Calculated properties

DFT-r2SCAN gives the 193Ir Mössbauer effect in Ir$_{2}$MgRh$_{3}$ [C2/m] a quadrupole splitting (Ir) of -0.68 mm/s, a field gradient Vzz (Ir) of -3.96 ×10²¹ V/m² and a field gradient's asymmetry (Ir) of 0.83.
HSE06 with spin–orbit coupling gives electron carriers in hexagonal Ge$_{2}$Sb$_{2}$Te$_{5}$ [P-3m1] a highest power factor over relaxation time (with a coefficient of at least 100 microvolt per K, 300 K) of 4.3 ×10¹⁰ W/(m K² s).
DFT-r2SCAN gives Ta3Ti on amorphous SiO2 (remark: a learned potential made the glass) a unrelaxed work of separation of 2.679 J/m².
DFT-r2SCAN gives the neutral $\mathrm{V_{Y}}$ defect in ZrNiAl-type AlPdY (Y-rich) (remark: ends as Al on Y's site beside a vacancy of Al) a change of net moment of 0.0 μB.